We ran AMSET (r2SCAN's bands fitted to HSE06's, with spin-orbit coupling) on calcium mercury oxide (CaHgO2) (R-3m) (temperature: 300, bands: hse06, carriers: electrons, doping: 19) and found that its μ_e (AMSET, 300 K) is 44 cm2/V·s, its AMSET electron mobility along the second-best axis at 300 K is 61 cm2/V·s, its POP share of the total electron scattering rate at 300 K (pure crystal) is 87 %, its 1/τ_POP (electrons, pure crystal, 300 K) is 52.4 per ps, its electron mobility at n = 10¹⁹ cm⁻³ and 300 K (AMSET) is 30 cm2/V·s and its electron conductivity σ_n at 300 K (10¹⁹ electrons/cm³, AMSET) is 49 S/cm.
We ran AMSET without the carriers' screening of phonons (r2SCAN's bands fitted to HSE06's, with spin-orbit coupling) on Sb1 Si1 Te3 (R-3) and found that its μ_e (AMSET, 300 K) is 438 cm2/V·s, its maximum n-type power factor at 300 K (AMSET) is 4.4 μW/(cm K²), its S (AMSET, n_e = 10¹⁹ cm⁻³, T = 300 K) is -105 μV K⁻¹, its AMSET electron mobility along the second-best axis at 300 K is 606 cm2/V·s, its 1/τ_POP (electrons, pure crystal, 300 K) is 25.5 per ps and its POP share of the total electron scattering rate at 300 K (pure crystal) is 95 %.
When Nb2Se9 (P-1) is calculated with AMSET without the carriers' screening of phonons (r2SCAN's bands fitted to HSE06's, with spin-orbit coupling), the μ_e (AMSET, 300 K) is 12 cm2/V·s, the maximum n-type power factor at 300 K (AMSET) is 8.4 μW/(cm K²), the S (AMSET, n_e = 10¹⁹ cm⁻³, T = 300 K) is -424 μV K⁻¹, the peak n-type ZT at 300 K with an assumed lattice thermal conductivity is 0.21, the AMSET electron mobility along the second-best axis at 300 K is 7 cm2/V·s and the 1/τ_POP (electrons, pure crystal, 300 K) is 101.5 per ps.
We ran AMSET (r2SCAN's bands fitted to HSE06's, without spin-orbit coupling) on ZrCuSiAs-type LaZnAsO (temperature: 300, bands: hse06, carriers: electrons, doping: 19) and found that its μ_e (AMSET, 300 K) is 127 cm2/V·s, its AMSET electron mobility along the second-best axis at 300 K is 174 cm2/V·s, its POP share of the total electron scattering rate at 300 K (pure crystal) is 97 %, its 1/τ_POP (electrons, pure crystal, 300 K) is 53.9 per ps, its electron mobility at n = 10¹⁹ cm⁻³ and 300 K (AMSET) is 168 cm2/V·s and its electron conductivity σ_n at 300 K (10¹⁹ electrons/cm³, AMSET) is 270 S/cm.